When WZrSi [Ima2] is calculated with HSE06, the calculated band gap is 0.0 eV.
We ran rSCAN on ordered Zr<sub>3</sub>In<sub>0.5</sub>Ga<sub>0.5</sub> [Pm-3] and found that its calculated band gap is 0.0 eV.
We ran r2SCAN+rVV10+SOC on InNaRb<sub>2</sub>Br<sub>4</sub> [P2/m] and found that its calculated band gap is 3.0 eV.
We ran DD-r2SCANH on GaP [P4<sub>2</sub>/mnm] and found that its calculated band gap is 1.9 eV. Experimentally, GaP (phase not stated) has a band gap of 2.25 eV (298 K, from conductivity slope or optical absorption edge, not stated which).
We ran optB88-vdW on Mn2RuGa3 [P4/mmm] and found that its calculated band gap is 0.0 eV.
We ran DD-PBE0 on YRbTe<sub>2</sub> [P6<sub>3</sub>/mmc] and found that its calculated band gap is 2.2 eV.
When NaLiCdTiO4 [I-4] is calculated with HSE06, the calculated band gap is 4.4 eV.
When Ga<sub>3</sub>InSb<sub>3</sub>As [Cm] is calculated with HSE06, the calculated band gap is 0.0 eV.
When AlGaBSb<sub>3</sub> [Imm2] is calculated with LDA (remark: doubtful: the gap is so narrow that the bands may be crossed or inverted), the calculated band gap is 0.0 eV.
We ran HSE12 on KNa2P [Fm-3m] and found that its calculated band gap is 2.0 eV.
When CuPtRhNb [I-4m2] is calculated with r2SCAN+SOC, the calculated band gap is 0.0 eV.
We ran HSE06 on TaPd2Ni [P4/mmm] and found that its calculated band gap is 0.0 eV.